Calculated properties

formula, space group, method, result
Pd3AgBi, P2_1/m, r2SCAN, ρλ figure of merit along the worst transport axis 17.0 ×10⁻¹⁶ Ω m²
Nb2Zn3Ga3, Pmmm, r2SCAN, ρλ figure of merit along the worst transport axis 15.8 ×10⁻¹⁶ Ω m²
Ni2FeGe, P21/m, r2SCAN, ρλ figure of merit along the worst transport axis 53.8 ×10⁻¹⁶ Ω m²
LaY3Co8, R3m, r2SCAN, ρλ figure of merit along the worst transport axis 32.1 ×10⁻¹⁶ Ω m²; transport spin polarisation 36 %
CmNi2Pt3, P6/mmm, r2SCAN, ρλ figure of merit along the worst transport axis 11.9 ×10⁻¹⁶ Ω m²; transport spin polarisation 8 %
Ir4CuB3, Pmmm, r2SCAN, ρλ figure of merit along the worst transport axis 47.8 ×10⁻¹⁶ Ω m²
ScRh6Ir, P4/mmm, r2SCAN, ρλ figure of merit along the worst transport axis 7.99 ×10⁻¹⁶ Ω m²
Ca2Pt4GeSb3, P-4m2, r2SCAN, ρλ figure of merit along the worst transport axis 20.7 ×10⁻¹⁶ Ω m²
La2PdAgZn4, Amm2, r2SCAN, ρλ figure of merit along the worst transport axis 25.0 ×10⁻¹⁶ Ω m²
Ru2Al9, P2_1/c, r2SCAN, ρλ figure of merit along the worst transport axis 31.5 ×10⁻¹⁶ Ω m²
RhPd2Cu, R3m, r2SCAN, ρλ figure of merit along the worst transport axis 9.73 ×10⁻¹⁶ Ω m²; transport spin polarisation 5 %
Ca2Ir4GaP3, P-4m2, r2SCAN, ρλ figure of merit along the worst transport axis 66.8 ×10⁻¹⁶ Ω m²
Mn2Pd6Ag, C2/m, r2SCAN, ρλ figure of merit along the worst transport axis 22.5 ×10⁻¹⁶ Ω m²
Ti2PdGe2, C2/m, r2SCAN, ρλ figure of merit along the worst transport axis 34.1 ×10⁻¹⁶ Ω m²
Mg2ZrCu9, R-3m, r2SCAN, ρλ figure of merit along the worst transport axis 13.9 ×10⁻¹⁶ Ω m²
Nb14MoGa, P4/mmm, r2SCAN, ρλ figure of merit along the worst transport axis 7.89 ×10⁻¹⁶ Ω m²